Simulation summary

We ran r2SCAN+U on CrMn2CuO6 (P1) and found that its square root of the a-axis mean-square displacement of Cu at 298 K is 0.067 Å, its r.m.s. amplitude of vibration of copper parallel to the b axis at 298 K is 0.068 Å, its 298 K rms displacement ⟨u_c²⟩^(1/2) of copper atoms is 0.066 Å, its square root of the a-axis mean-square displacement of Mn at 298 K is 0.057 Å, its r.m.s. amplitude of vibration of manganese parallel to the b axis at 298 K is 0.059 Å and its 298 K rms displacement ⟨u_c²⟩^(1/2) of manganese atoms is 0.057 Å.

We ran r2SCAN+U on MoAlSc2O6 (R3) and found that its 298 K rms displacement ⟨u_c²⟩^(1/2) of oxygen atoms is 0.072 Å and its √⟨u_⊥c²⟩ of O at 298 K is 0.067 Å.

We ran r2SCAN+rVV10 on CoLaSi (P4/nmm) and found that its 298 K rms displacement ⟨u_c²⟩^(1/2) of lanthanum atoms is 0.085 Å, its √⟨u_⊥c²⟩ of La at 298 K is 0.077 Å, its 298 K rms displacement ⟨u_c²⟩^(1/2) of cobalt atoms is 0.093 Å, its √⟨u_⊥c²⟩ of Co at 298 K is 0.070 Å, its 298 K rms displacement ⟨u_c²⟩^(1/2) of silicon atoms is 0.096 Å and its √⟨u_⊥c²⟩ of Si at 298 K is 0.073 Å.

When olivine FeLiAsO4 (Pnma) is calculated with r2SCAN+U, the square root of the a-axis mean-square displacement of As at 298 K is 0.072 Å, the r.m.s. amplitude of vibration of arsenic parallel to the b axis at 298 K is 0.074 Å, the 298 K rms displacement ⟨u_c²⟩^(1/2) of arsenic atoms is 0.066 Å, the square root of the a-axis mean-square displacement of O at 298 K is 0.100 Å, the r.m.s. amplitude of vibration of oxygen parallel to the b axis at 298 K is 0.098 Å and the 298 K rms displacement ⟨u_c²⟩^(1/2) of oxygen atoms is 0.085 Å.

When Mg2Co3CrS8 (R-3m) is calculated with DFT (r2SCAN), the 298 K rms displacement ⟨u_c²⟩^(1/2) of sulfur atoms is 0.080 Å and the √⟨u_⊥c²⟩ of S at 298 K is 0.078 Å.

We ran DFT (r2SCAN) on tetragonal BaNi2As2 (I4/mmm) and found that its 298 K rms displacement ⟨u_c²⟩^(1/2) of barium atoms is 0.107 Å, its √⟨u_⊥c²⟩ of Ba at 298 K is 0.101 Å, its 298 K rms displacement ⟨u_c²⟩^(1/2) of nickel atoms is 0.108 Å, its √⟨u_⊥c²⟩ of Ni at 298 K is 0.123 Å, its 298 K rms displacement ⟨u_c²⟩^(1/2) of arsenic atoms is 0.113 Å and its √⟨u_⊥c²⟩ of As at 298 K is 0.105 Å.

We ran DFT (r2SCAN) on RhCuCa3O6 (C2/c) and found that its square root of the a-axis mean-square displacement of Rh at 298 K is 0.059 Å, its r.m.s. amplitude of vibration of rhodium parallel to the b axis at 298 K is 0.062 Å, its 298 K rms displacement ⟨u_c²⟩^(1/2) of rhodium atoms is 0.054 Å, its square root of the a-axis mean-square displacement of O at 298 K is 0.085 Å, its r.m.s. amplitude of vibration of oxygen parallel to the b axis at 298 K is 0.097 Å and its 298 K rms displacement ⟨u_c²⟩^(1/2) of oxygen atoms is 0.081 Å.

When Fe2La3O10 (C2/m) is calculated with r2SCAN+U, the square root of the a-axis mean-square displacement of O at 298 K is 0.091 Å, the r.m.s. amplitude of vibration of oxygen parallel to the b axis at 298 K is 0.089 Å and the 298 K rms displacement ⟨u_c²⟩^(1/2) of oxygen atoms is 0.093 Å.

When CaSeO4·2H2O (C2/c) is calculated with r2SCAN+rVV10, the square root of the a-axis mean-square displacement of Ca at 298 K is 0.098 Å, the r.m.s. amplitude of vibration of calcium parallel to the b axis at 298 K is 0.108 Å, the 298 K rms displacement ⟨u_c²⟩^(1/2) of calcium atoms is 0.107 Å, the square root of the a-axis mean-square displacement of H at 298 K is 0.227 Å, the r.m.s. amplitude of vibration of hydrogen parallel to the b axis at 298 K is 0.170 Å and the 298 K rms displacement ⟨u_c²⟩^(1/2) of hydrogen atoms is 0.181 Å.

We ran DFT (r2SCAN) on Nb4Co4Si7 (I4/mmm) and found that its 298 K rms displacement ⟨u_c²⟩^(1/2) of niobium atoms is 0.056 Å, its √⟨u_⊥c²⟩ of Nb at 298 K is 0.054 Å, its 298 K rms displacement ⟨u_c²⟩^(1/2) of cobalt atoms is 0.051 Å, its √⟨u_⊥c²⟩ of Co at 298 K is 0.062 Å, its 298 K rms displacement ⟨u_c²⟩^(1/2) of silicon atoms is 0.070 Å and its √⟨u_⊥c²⟩ of Si at 298 K is 0.060 Å.

When MnBiCa2O6 (Cmc21) is calculated with r2SCAN+U, the square root of the a-axis mean-square displacement of Ca at 298 K is 0.093 Å, the r.m.s. amplitude of vibration of calcium parallel to the b axis at 298 K is 0.110 Å, the 298 K rms displacement ⟨u_c²⟩^(1/2) of calcium atoms is 0.087 Å, the square root of the a-axis mean-square displacement of Bi at 298 K is 0.092 Å, the r.m.s. amplitude of vibration of bismuth parallel to the b axis at 298 K is 0.078 Å and the 298 K rms displacement ⟨u_c²⟩^(1/2) of bismuth atoms is 0.074 Å.

We ran r2SCAN+U on SrMgCoP2O8 (P-1) and found that its square root of the a-axis mean-square displacement of Co at 298 K is 0.083 Å, its r.m.s. amplitude of vibration of cobalt parallel to the b axis at 298 K is 0.089 Å, its 298 K rms displacement ⟨u_c²⟩^(1/2) of cobalt atoms is 0.080 Å, its square root of the a-axis mean-square displacement of P at 298 K is 0.068 Å, its r.m.s. amplitude of vibration of phosphorus parallel to the b axis at 298 K is 0.088 Å and its 298 K rms displacement ⟨u_c²⟩^(1/2) of phosphorus atoms is 0.078 Å.